Computed values

aqueous-phase scission of the silicon–oxygen bond in SiF3-OSiH3 (a molecular model for SiO2) by the F⁻ ion, 6 extra explicit H2O, [etchant] = 1 M, associative pathway
functional: r2SCAN-D4/SMD//B3LYP-D4
remark: this method missed its lab check
ΔG of the first intermediate (adduct) vs. separated reactants at 25 °C: -33.0 kJ mol⁻¹
Gibbs free energy of TS2 (Si–O bond formation) relative to the separated reactants at 25 °C: -14.6 kJ mol⁻¹
Gibbs free energy of the second intermediate (adduct) relative to the separated reactants at 25 °C: -41.8 kJ mol⁻¹
ΔG(INT3, adduct) vs. separated reactants at 25 °C: -27.6 kJ mol⁻¹
ΔG for forming the fourth intermediate, an adduct, from the isolated reactants at 25 °C: -23.5 kJ mol⁻¹
ΔG(TS5, Si-O breaking) at 25 °C relative to separated reactants: -11.7 kJ mol⁻¹

the aqueous cleavage of the Si-C bond of SiF3-CF3 (a cluster model of a low-k film, as made or after a plasma) by HF2⁻, 3 further explicit waters, etchant at 1 mol/L, associative path
functional: ωB97M-V/SMD//B3LYP-D4
remark: this method missed its lab check
ΔG of the first intermediate (adduct) vs. separated reactants at 25 °C: -74.2 kJ mol⁻¹
TS2 free energy at 25 °C referenced to infinitely separated reactants (Si-F bond forming, 2 H transfers): -66.3 kJ mol⁻¹
Gibbs free energy of the second intermediate (adduct) relative to the separated reactants at 25 °C: -102.4 kJ mol⁻¹
Gibbs energy of the third transition state relative to the separated reactants (Si-C breaks and 2 H transfers, 25 °C): 4.1 kJ/mol
Gibbs free energy change from the separated reactants to the product complex at 25 °C: -208.2 kJ mol⁻¹

aqueous Sn(OH)3-OSn(OH)3 + HF2⁻ reaction (Sn–O cleavage, SnO2 cluster model), no added explicit water, 1 mol L⁻¹ etchant, pathway initiated by coordination of the incoming group at the metal
functional: r2SCAN-D4/SMD//B3LYP-D4
remark: this method missed its lab check; includes the metal's uptake of water; the metal may hold too few waters; with so few waters the separated reactants lie too high, so the etchant seems too reactive; forms with a further bridge, which can be much lower, were left out
ΔG of the first intermediate (bond unbroken, new non-aqua ligand on the metal) vs. separated reactants at 25 °C: -69.4 kJ mol⁻¹
Gibbs free energy of TS2 (Sn–F bond formation) relative to the separated reactants at 25 °C: -35.7 kJ mol⁻¹
second-intermediate free energy referenced to the free reactants (bond not yet broken, entering group other than water bonded to the metal, 25 °C): -101.9 kJ mol⁻¹
free energy of the H-transfer transition state TS3 relative to the isolated reactants at 25 °C: -60.0 kJ mol⁻¹

Ge–O bond cleavage in GeF3-OSiH3 (a cluster model of SiGe oxide) by HF in aqueous solution, 3 extra explicit H2O, [etchant] = 1 M, associative pathway
functional: r2SCAN-D4/SMD//B3LYP-D4
remark: this method missed its lab check
ΔG of the first intermediate (adduct) vs. separated reactants at 25 °C: -35.8 kJ mol⁻¹
ΔG(TS2, Ge–O formation + H transfer) vs. separated reactants at 25 °C: -26.4 kJ mol⁻¹

aqueous-phase scission of the silicon–germanium bond in SiF3-Ge(GeH3)3 (a molecular model for SiGe) by the F⁻ ion, 3 extra explicit H2O, [etchant] = 1 M, associative pathway
functional: r2SCAN-D4/SMD//B3LYP-D4
remark: this method missed its lab check
ΔG of the first intermediate (adduct) vs. separated reactants at 25 °C: -21.2 kJ mol⁻¹
Gibbs free energy of TS2 (Si–O bond formation) relative to the separated reactants at 25 °C: -2.5 kJ mol⁻¹
Gibbs free energy of the second intermediate (adduct) relative to the separated reactants at 25 °C: -20.2 kJ mol⁻¹
ΔG(separated reactants → Si-Ge cleavage TS3) at 25 °C: -1.6 kJ mol⁻¹
Gibbs free energy of intermediate 3 (bond cleaved, new group on the central atom) relative to the separated reactants at 25 °C: -17.9 kJ mol⁻¹
free energy of the H-transfer transition state TS4 relative to the isolated reactants at 25 °C: -18.5 kJ mol⁻¹

aqueous-phase acidic hydrolysis of the silicon–nitrogen bond by H3O⁺ in silicon nitride modeled as the Si(NH2)3-NH2 cluster, 4 extra explicit H2O, [etchant] = 1 M, associative pathway
functional: ωB97M-V/SMD//B3LYP-D4
remark: this method missed its lab check; a structure keeps a stray imaginary mode
ΔG of the first intermediate (adduct) vs. separated reactants at 25 °C: -29.3 kJ mol⁻¹

the aqueous cleavage of the Si-Si bond of SiF3-SiH2SiH3 (a cluster model of silicon) by F⁻, 3 further explicit waters, etchant at 1 mol/L, associative path
functional: r2SCAN-D4/SMD//B3LYP-D4
remark: this method missed its lab check
ΔG of the first intermediate (adduct) vs. separated reactants at 25 °C: -28.1 kJ mol⁻¹
Gibbs free energy of TS2 (Si–O bond formation) relative to the separated reactants at 25 °C: -6.5 kJ mol⁻¹
Gibbs free energy of the second intermediate (adduct) relative to the separated reactants at 25 °C: -14.3 kJ mol⁻¹
relative free energy of TS3 with respect to the isolated reactants (Si-Si bond scission, at 25 °C): 34.2 kJ mol⁻¹
Gibbs free energy of intermediate 3 (bond cleaved, new group on the central atom) relative to the separated reactants at 25 °C: 7.9 kJ mol⁻¹
ΔG(isolated reactants → TS4 with 2 H transfers) at 25 °C: 7.1 kJ mol⁻¹

oxidation of the In–As bond in the InAs cluster model In(OH)2(H2O)-AsH2 by Cl2 in aqueous solution, extra explicit H2O: 3, etchant: 1 mol/L, reaction type: multistep oxidation
functional: LC-ωPBE-D3(BJ)/SMD//B3LYP-D4
remark: this method missed its lab check; includes the metal's uptake of water; the metal may hold too few waters
Gibbs energy of the first intermediate relative to the separated reactants (with the bond whole and a new group other than water on the metal after the oxidant has split, 25 °C): -269.6 kJ/mol
Gibbs energy of the second intermediate relative to the separated reactants (with the bond whole and a new group other than water on the metal after the oxidant has split, 25 °C): -263.2 kJ/mol

F⁻-induced cleavage of the Si-C bond of SiF3-CH2F in water (cluster model of an as-deposited or plasma-treated low-k film), 3 extra explicit H2O, [etchant] = 1 M, associative pathway
functional: LC-ωPBE-D3(BJ)/SMD//B3LYP-D4
remark: this method missed its lab check
ΔG of the first intermediate (adduct) vs. separated reactants at 25 °C: -27.6 kJ mol⁻¹
Gibbs free energy of TS2 (Si–O bond formation) relative to the separated reactants at 25 °C: -6.9 kJ mol⁻¹
Gibbs free energy of the second intermediate (adduct) relative to the separated reactants at 25 °C: -15.7 kJ mol⁻¹
TS3 Gibbs energy relative to the separated reactants at 25 °C (Si-C breaks, H transfers): 92.5 kJ mol⁻¹
Gibbs free energy change from the separated reactants to the product complex at 25 °C: -130.8 kJ mol⁻¹

the aqueous oxidation of the Si-H bond of Si(SiH3)(CH3)(OH)-H (a cluster model of silicon with carbon) by peracetic acid, 3 further explicit waters, etchant at 1 mol/L, multistep oxidation
functional: PBE0-D3(BJ)/SMD//B3LYP-D4
remark: this method missed its lab check
ΔG of the first intermediate (adduct) vs. separated reactants at 25 °C: 82.1 kJ mol⁻¹
Gibbs free energy of the second intermediate (adduct) relative to the separated reactants at 25 °C: 46.5 kJ mol⁻¹
Gibbs energy of the third transition state relative to the separated reactants (H-O forms, Si-H breaks, O-O breaks and H transfer, 25 °C): 94.5 kJ/mol

the aqueous cleavage of the Si-Si bond of SiH3-SiH3 (a cluster model of silicon) by NH3, 3 further explicit waters, etchant at 1 mol/L, direct path with no adduct
functional: PBE0-D3(BJ)/SMD//B3LYP-D4
remark: this method missed its lab check
G_rel(INT1), separated-reactant reference, cleaved bond with a new group on the center, 25 °C: 130.7 kJ mol⁻¹
Gibbs energy of the 2nd intermediate with respect to the infinitely separated reactants at 25 °C (bond ruptured, new group attached to the centre): 112.6 kJ mol⁻¹
TS3 Gibbs energy vs. free reactants (2 H transfers, 25 °C): 108.2 kJ mol⁻¹

oxidation of the Ge–Si bond in the SiGe cluster model Ge(SiH3)(OH)2-SiH3 by H2O2 in aqueous solution, extra explicit H2O: 6, etchant: 1 mol/L, reaction type: multistep oxidation
functional: ωB97M-V/C-PCM//B3LYP-D4
remark: this method missed its lab check
free energy of INT1 (bond still intact) relative to isolated reactants at 25 °C: 86.5 kJ mol⁻¹
Gibbs energy of intermediate II relative to the separated reactants, prior to bond cleavage, 25 °C: 35.3 kJ mol⁻¹
ΔG_rel(INT3) vs. separated reactants, bond broken with nothing in its place, 25 °C: 22.3 kJ mol⁻¹
Gibbs energy of the fourth transition state relative to the separated reactants (Ge-O forms, O-O breaks and 2 H transfers, 25 °C): 70.0 kJ/mol

aqueous Si(OH)F2-OSiH3 + H2F3⁻ reaction (Si–O cleavage, SiO2 cluster model), 3 extra explicit H2O, [etchant] = 1 M, associative pathway
functional: PBE0-D3(BJ)/SMD//B3LYP-D4
remark: this method missed its lab check
ΔG of the first intermediate (adduct) vs. separated reactants at 25 °C: 2.6 kJ mol⁻¹

oxidative attack of CH3C(O)OOH on the Si–H bond of the SiGeSn model cluster Si(SiH3)(SnH3)(OH)-H in aqueous solution, extra explicit H2O: 3, etchant: 1 mol/L, reaction type: multistep oxidation
functional: ωB97M-V/C-PCM//B3LYP-D4
remark: this method missed its lab check
ΔG of the first intermediate (adduct) vs. separated reactants at 25 °C: 68.1 kJ mol⁻¹
ΔG(TS2, 2 H transfers) vs. separated reactants at 25 °C: 82.1 kJ mol⁻¹
Gibbs free energy of the second intermediate (adduct) relative to the separated reactants at 25 °C: 40.4 kJ mol⁻¹
Gibbs energy of the third transition state relative to the separated reactants (H-O forms, Si-H breaks, O-O breaks and 3 H transfers, 25 °C): 109.2 kJ/mol